With r2SCAN, we obtain for CrO (P42/mmc) (-0.8% biaxial strain in the (001) plane) a lattice strain perpendicular to the (001) planes of 0.592 %.